Simulation summary

Compound & Symmetry & Theory & Density of states N(E) averaged over approximately E$_F$ ± 0.4 eV [states/eV per atom] & Mixing energy relative to BaRhSbF and BaIrSbF in the P4/nmm structure [meV/atom] \\
\hline
tetragonal Ba$_2$IrRhSb$_2$F$_2$ & P$\bar{4}$m2 & PBEsol & 0.505 & -0.222 \\